Calculated properties

Compound & Space group & Case & Method & Remark & Result \\
\hline
Si2ON2 & Cmc21 & Ge on Si's site & r2SCAN with HSE06 band edges & - & transition level above valence band (0/-2) 5.27 eV; transition level below conduction band (0/-2) 1.33 eV \\
CsSbClF3 & I-42m & (101) surface, ending in half a plane of F over half a plane of F and F, from the bulk band edges & DFT-r2SCAN & - & ionization potential 6.81 eV \\
Ag3 Sb1 Te4 & C2/m, no. 12 & - & r2SCAN+rVV10 & - & volume 26.2 Å³ per atom \\
YMgIn0.238Al0.762 & P-62m, no. 189 & random solid solution & DFT-r2SCAN & - & volume 24.1 Å³ per atom \\
(101) Ba2 Hf1 S4 surface & I4/mmm, no. 139 & top layer half a layer of S, then Ba, from the bulk band edges & r2SCAN+rVV10 & - & electron affinity 3.76 eV \\
(111) La2 Ni1 O6 Sc1 surface & P2_1/c, no. 14 & top layer 4 O, then O & r2SCAN+U & - & surface energy 1.08 J/m² \\
cubic indium oxide & - & substitutional Ge on the In site adjacent to substitutional Zn on the In site & DFT-HSE06 & shallow levels aren't counted & highest stable charge 1 e; lowest stable charge 0 e \\
Ge0.367Sn0.633 & Fd-3m & random alloy & DFT-HSE06 & - & theoretical band gap with spin-orbit coupling 0.00 eV; theoretical gap bowing 1.75 eV \\
α-Al2O3 & R-3c & neutral O vacancy, O-rich & DFT-r2SCAN & - & defect formation energy 7.46 eV \\
zirconium disulfide & P6_3mc, no. 186 & substitutional Sc on the Zr site & r2SCAN+rVV10 with HSE06 band edges & further charges may be stable & transition level above valence band (0/-1) 0.03 eV; transition level below conduction band (0/-1) 1.76 eV \\
F2 Sr2 Te1 & I4/mmm, no. 139 & vacancy on the F sublattice & DFT-HSE06 & - & transition level above valence band (+1/0) 1.59 eV; transition level below conduction band (+1/0) 1.53 eV; transition level above valence band (0/-1) 2.86 eV; transition level below conduction band (0/-1) 0.26 eV \\
Zn0.886Mg0.114Te & P6_3mc, no. 186 & random solid solution & DFT-HSE06 & - & theoretical band gap 2.40 eV \\
(11-22) O1 Pb3 Zr5 surface & P6_3/mcm, no. 193 & top layer Zr2Pb, then 2 Pb & DFT-r2SCAN & - & tensile surface stress averaged over directions 1.7 N/m \\
(20-1) C10H10Cl4MnN2 surface & C2/c, no. 15 & top layer H, then CH & r2SCAN+rVV10 & - & moment within spheres of topmost atoms (Mn) 4.36 μB \\
In2 N1 Sr4 & I4_1/amd, no. 141 & neutral vacancy on the N sublattice, N-rich chemical potentials & DFT-r2SCAN & - & defect formation energy 2.43 eV \\
α-calcium pentafluoroaluminate & - & substitutional Mg on the Al site & DD-RSH-CAM & further charges may be stable & transition level above valence band (0/-1) 4.81 eV; transition level below conduction band (0/-1) 9.57 eV \\